DFT results

We ran scalar-relativistic r²SCAN on a system of two uncharged Be atoms in free space (lowest state found, V(r)/(Z_1Z_2e²/4πε_0r)) (remark: not checked against measurements) and found that its φ(r = 1.2 Å) is 0.0316, its φ(r = 1.3 Å) is 0.0242, its φ(r = 1.4 Å) is 0.0183, its φ(r = 1.5 Å) is 0.0119, its φ(r = 1.6 Å) is 0.00696 and its φ(r = 1.8 Å) is 0.00108.
When an isolated system of one neutral calcium atom and one neutral cadmium atom (lowest state found, V(r)/(Z_1Z_2e²/4πε_0r)) is calculated with scalar-relativistic r²SCAN (remark: not checked against measurements), the φ(r = 3.25 Å) is -2.03e-05.
We ran scalar-relativistic r²SCAN on an isolated system of one neutral potassium atom and one neutral palladium atom (lowest state found, V(r)/(Z_1Z_2e²/4πε_0r)) (remark: not checked against measurements) and found that its φ(r = 0.6 Å) is 0.0428, its φ(r = 0.7 Å) is 0.0295, its φ(r = 0.8 Å) is 0.0197, its φ(r = 0.9 Å) is 0.0133, its φ(r = 1 Å) is 0.00917 and its φ(r = 1.1 Å) is 0.00639.
We ran scalar-relativistic r²SCAN on an isolated system of one neutral rubidium atom and one neutral osmium atom (lowest state found, V(r)/(Z_1Z_2e²/4πε_0r)) (remark: not checked against measurements; lacks spin-orbit coupling, which matters here) and found that its φ(r = 1.8 Å) is 0.000246, its φ(r = 2 Å) is 0.000101, its φ(r = 2.2 Å) is 1.71e-05, its φ(r = 2.4 Å) is -3.92e-05 and its φ(r = 2.6 Å) is -7.78e-05.